DFT (r2SCAN) run on B4 ZnO, substitutional Ni on the Zn site (Ni(Zn)), net magnetization 3 μB (q = +1), 2 μB (q = 0) (remark: the carrier changes its orbital on the way; such barriers missed their lab check, and real ones can be far lower) finished: Marcus electron-capture barrier, q = +1 = 0.00 eV, E_b,p (classical, CC diagram, q = 0 before capture) = 0.00 eV, activation barrier for capture of a hole at charge 0, Marcus model = 0.00 eV
DFT (r2SCAN) run on rutile TiO₂ [P4₂/mnm], substitutional Pd on the Ti site (Pd(Ti)), net magnetization 0 μB (q = 0), 1 μB (q = -1) (remark: depends on the cell's size; such barriers missed their lab check, and real ones can be far lower) finished: Marcus electron-capture barrier, q = 0 = 0.02 eV
hybrid DFT (HSE06) run on β-Ga2O3 [C2/m], C on O's site next to a vacancy of O, on the O site with 3 Ga neighbours at a mean 1.91 Å and the O site with 4 Ga neighbours at a mean 2.01 Å, net spin 0 μB at charge 0 and 1 μB at charge -1 (remark: one charge is never the lowest (negative U); one vibration describes it poorly; from an extrapolated curve; such barriers missed their lab check, and real ones can be far lower) finished: Marcus electron-capture barrier, q = 0 = 0.42 eV
DFT (r2SCAN) run on monoclinic ZrO₂, substitutional As on the O site (As(O)), at the O site with 3 Zr neighbors (average distance 2.09 Å), spin moment 1 μB in the +6 charge state and 0 μB in the +5 charge state, with the +5 charge state in a metastable structure (remark: it has rearranged away from the named sites; one charge is never the lowest (negative U); an unsure charge correction; from an extrapolated curve; such barriers missed their lab check, and real ones can be far lower) finished: Marcus electron-capture barrier, q = +6 = 1.19 eV
DD-r²SCAN run on diamond cubic Si [Fd-3m], substitutional Au impurity paired with a substitutional S impurity (Au(Si)–S(Si)), net magnetization 2 μB (q = +1), 1 μB (q = 0) (remark: the spin is unsure; such barriers missed their lab check, and real ones can be far lower) finished: Marcus electron-capture barrier, q = +1 = 0.36 eV, activation barrier for capture of a hole at charge 0, Marcus model = 0.22 eV
hybrid DFT (HSE06) run on tetragonal GeO₂, substitutional Y on the Ge site (Y(Ge)), net magnetization 1 μB (q = 0), 0 μB (q = -1) (remark: from an extrapolated curve; such barriers missed their lab check, and real ones can be far lower) finished: Marcus electron-capture barrier, q = 0 = 1.13 eV, E_b,p (classical, CC diagram, q = -1 before capture) = 0.11 eV, activation barrier for capture of a hole at charge -1, Marcus model = 0.14 eV
HISS run on sapphire (Al₂O₃), interstitial W atom (Wᵢ), net magnetization 2 μB (q = +2), 1 μB (q = +1) (remark: such barriers missed their lab check, and real ones can be far lower) finished: Marcus electron-capture barrier, q = +2 = 0.91 eV
hybrid DFT (HSE06) run on HfO₂ [Pca2₁], substitutional N on the O site (N(O)), at the O site with 4 Hf neighbors (average distance 2.18 Å), spin moment 0 μB in the +5 charge state and 1 μB in the +4 charge state, with the +4 charge state in a metastable structure (remark: it has rearranged away from the named sites; one charge is never the lowest (negative U); an unsure charge correction; the carrier changes its orbital on the way; a lower structure may be missing; such barriers missed their lab check, and real ones can be far lower) finished: Marcus electron-capture barrier, q = +5 = 0.13 eV, E_b,p (classical, CC diagram, q = +4 before capture) = 1.62 eV, activation barrier for capture of a hole at charge +4, Marcus model = 1.08 eV
DFT (r2SCAN) run on zinc-blende InP [F-43m], Ni on In's site, net spin 3 μB at charge 0 and 2 μB at charge -1 (remark: such barriers missed their lab check, and real ones can be far lower) finished: Marcus electron-capture barrier, q = 0 = 0.47 eV, E_b,p (classical, CC diagram, q = -1 before capture) = 0.13 eV, activation barrier for capture of a hole at charge -1, Marcus model = 0.11 eV
HISS run on hexagonal BN, N on the B site (N(B)), net magnetization 0 μB (q = 0), 1 μB (q = -1) (remark: a lower electronic state was found; the same atoms are lower as another defect; other motions may carry the capture; one vibration describes it poorly; from an extrapolated curve; such barriers missed their lab check, and real ones can be far lower) finished: activation barrier for capture of a hole at charge -1, Marcus model = 0.77 eV
HISS run on rhombohedral LaAlO3 [R-3c], N on O's site, net spin 2 μB at charge +1 and 1 μB at charge 0 (remark: one charge is never the lowest (negative U); the spin is unsure; such barriers missed their lab check, and real ones can be far lower) finished: Marcus electron-capture barrier, q = +1 = 2.22 eV, E_b,p (classical, CC diagram, q = 0 before capture) = 0.11 eV, activation barrier for capture of a hole at charge 0, Marcus model = 0.08 eV
hybrid DFT (HSE06) run on cubic GaAs, substitutional Sn on the Ga site paired with the As vacancy (Sn(Ga)–V(As)), N↑ − N↓ equivalent to 1 μB at q = +1 and 0 μB at q = 0, higher-lying local minimum at q = +1 (remark: one charge is never the lowest (negative U); such barriers missed their lab check, and real ones can be far lower) finished: Marcus electron-capture barrier, q = +1 = 0.13 eV, activation barrier for capture of a hole at charge 0, Marcus model = 0.00 eV
DD-r²SCAN run on ZnGaInO₄ [P2/m], substitutional W on the In site paired with interstitial O (W(In)–Oᵢ), cation-ordered model, 6-fold O-coordinated In site, mean neighbour distance 2.19 Å, spin moment 0 μB at charge +3 and 1 μB at charge +2, higher-energy local minimum at charge +2 (remark: one charge is never the lowest (negative U); such barriers missed their lab check, and real ones can be far lower) finished: Marcus electron-capture barrier, q = +3 = 0.05 eV, E_b,p (classical, CC diagram, q = +2 before capture) = 0.87 eV, activation barrier for capture of a hole at charge +2, Marcus model = 0.60 eV
hybrid DFT (HSE06) run on low quartz (SiO₂), substitutional C on the O site paired with the O vacancy (C(O)–V(O)), N↑ − N↓ equivalent to 1 μB at q = +3 and 0 μB at q = +2, higher-lying local minimum at q = +2 (remark: one charge is never the lowest (negative U); the pair isn't bound at some charges; an unsure charge correction; one vibration describes it poorly; such barriers missed their lab check, and real ones can be far lower) finished: Marcus electron-capture barrier, q = +3 = 1.15 eV, E_b,p (classical, CC diagram, q = +2 before capture) = 0.01 eV, activation barrier for capture of a hole at charge +2, Marcus model = 0.00 eV
hybrid DFT (HSE06) run on hexagonal La₂O₃ [P-3m1], substitutional C on the La site (C(La)), net magnetization 2 μB (q = +3), 1 μB (q = +2) (remark: the same atoms are lower as another defect; the host also self-traps holes; from an extrapolated curve; such barriers missed their lab check, and real ones can be far lower) finished: activation barrier for capture of a hole at charge +2, Marcus model = 0.09 eV
hybrid DFT (HSE06) run on 4H-SiC [P63mc], S on C's site next to interstitial C, on the quasi-cubic site of C, net spin 1 μB at charge +3 and 0 μB at charge +2, in a metastable form at charge +2 (remark: the pair isn't bound at some charges; other motions may carry the capture; such barriers missed their lab check, and real ones can be far lower) finished: Marcus electron-capture barrier, q = +3 = 1.05 eV
DD-r²SCAN run on 3C-GaP, substitutional Cl on the P site (Cl(P)), net magnetization 0 μB (q = +2), 1 μB (q = +1) (remark: one charge is never the lowest (negative U); such barriers missed their lab check, and real ones can be far lower) finished: Marcus electron-capture barrier, q = +2 = 1.82 eV
DD-r²SCAN run on sinoite (Si₂N₂O), O on the N site (O(N)), N↑ − N↓ equivalent to 0 μB at q = -1 and 1 μB at q = -2, higher-lying local minimum at q = -1 (remark: one charge is never the lowest (negative U); from an extrapolated curve; such barriers missed their lab check, and real ones can be far lower) finished: Marcus electron-capture barrier, q = -1 = 0.11 eV
HISS run on cubic AlAs, substitutional Cr on the Al site (Cr(Al)), net magnetization 2 μB (q = +1), 3 μB (q = 0) (remark: may be a broken-symmetry spin state; such barriers missed their lab check, and real ones can be far lower) finished: activation barrier for capture of a hole at charge 0, Marcus model = 0.03 eV
DFT (r2SCAN) run on 2H-WSe₂ [P6₃/mmc], substitutional Re on the W site (Re(W)), net magnetization 1 μB (q = 0), 0 μB (q = -1) (remark: one charge would lose its carrier to a band; from an extrapolated curve; such barriers missed their lab check, and real ones can be far lower) finished: Marcus electron-capture barrier, q = 0 = 0.09 eV, E_b,p (classical, CC diagram, q = -1 before capture) = 2.25 eV, activation barrier for capture of a hole at charge -1, Marcus model = 2.46 eV
DFT (r2SCAN) run on beta-Si3N4 [P63/m], vacancy of N next to interstitial H, on the N site with 3 Si neighbours at a mean 1.73 Å, net spin 0 μB at charge 0 and 1 μB at charge -1, in a metastable form at charge -1 (remark: one charge is never the lowest (negative U); such barriers missed their lab check, and real ones can be far lower) finished: Marcus electron-capture barrier, q = 0 = 0.00 eV
DD-r²SCAN run on cubic In₂O₃, substitutional C on the O site paired with an interstitial H atom (C(O)–Hᵢ), net magnetization 1 μB (q = 0), 0 μB (q = -1) (remark: one charge is never the lowest (negative U); the carrier changes its orbital on the way; the host also self-traps holes; such barriers missed their lab check, and real ones can be far lower) finished: activation barrier for capture of a hole at charge -1, Marcus model = 0.84 eV
DD-r²SCAN run on antiferrodistortive TiSrO₃, substitutional Os on the Ti site (Os(Ti)), net magnetization 3 μB (q = +1), 2 μB (q = 0) (remark: the carrier changes its orbital on the way; depends on the cell's size; may include a distortion of the host itself; such barriers missed their lab check, and real ones can be far lower) finished: Marcus electron-capture barrier, q = +1 = 0.00 eV, E_b,p (classical, CC diagram, q = 0 before capture) = 1.20 eV, activation barrier for capture of a hole at charge 0, Marcus model = 1.20 eV
DD-r²SCAN run on C [Fd-3m], N on C's site next to a vacancy of C, net spin 0 μB at charge +1 and 1 μB at charge 0 (remark: may be a broken-symmetry spin state; such barriers missed their lab check, and real ones can be far lower) finished: activation barrier for capture of a hole at charge 0, Marcus model = 0.80 eV
DFT (r2SCAN) run on α-GaN, substitutional Ca on the Ga site paired with the Ga vacancy (Ca(Ga)–V(Ga)), net magnetization 2 μB (q = -2), 1 μB (q = -3) (remark: one charge is never the lowest (negative U); the pair isn't bound at some charges; such barriers missed their lab check, and real ones can be far lower) finished: Marcus electron-capture barrier, q = -2 = 0.10 eV, activation barrier for capture of a hole at charge -3, Marcus model = 0.95 eV
hybrid DFT (HSE06) run on tetragonal rutile SnO₂, substitutional Zn on the Sn site (Zn(Sn)), net magnetization 2 μB (q = 0), 1 μB (q = -1) (remark: the same atoms are lower as another defect; the carrier changes its orbital on the way; such barriers missed their lab check, and real ones can be far lower) finished: Marcus electron-capture barrier, q = 0 = 0.13 eV, activation barrier for capture of a hole at charge -1, Marcus model = 0.00 eV
HISS run on wurtzite AlN [P63mc], Zn on Al's site next to a vacancy of N, net spin 1 μB at charge +1 and 0 μB at charge 0 (remark: such barriers missed their lab check, and real ones can be far lower) finished: Marcus electron-capture barrier, q = +1 = 2.36 eV, E_b,p (classical, CC diagram, q = 0 before capture) = 0.20 eV, activation barrier for capture of a hole at charge 0, Marcus model = 0.13 eV
DFT (r2SCAN) run on Ge-I, substitutional N impurity paired with a substitutional Sn impurity (N(Ge)–Sn(Ge)), net magnetization 0 μB (q = +1), 1 μB (q = 0) (remark: depends on the cell's size; such barriers missed their lab check, and real ones can be far lower) finished: Marcus electron-capture barrier, q = +1 = 0.95 eV, E_b,p (classical, CC diagram, q = 0 before capture) = 0.05 eV, activation barrier for capture of a hole at charge 0, Marcus model = 0.06 eV
DFT (r2SCAN) run on zinc-blende SiGe [F-43m], P on Si's site next to a vacancy of Si, an ordered alloy, net spin 0 μB at charge +1 and 1 μB at charge 0 (remark: the same atoms are lower as another defect; the spin is unsure; such barriers missed their lab check, and real ones can be far lower) finished: Marcus electron-capture barrier, q = +1 = 2.08 eV, E_b,p (classical, CC diagram, q = 0 before capture) = 0.00 eV, activation barrier for capture of a hole at charge 0, Marcus model = 0.00 eV
DD-r²SCAN run on ordered Hf₀.₅Zr₀.₅O₂ [Pc], O vacancy paired with an interstitial H atom (V(O)–Hᵢ), O site, CN = 1 Hf + 2 Zr, ⟨d⟩ = 2.11 Å, M = 0 μB (q = +1) and 1 μB (q = 0) (remark: one charge is never the lowest (negative U); such barriers missed their lab check, and real ones can be far lower) finished: Marcus electron-capture barrier, q = +1 = 0.00 eV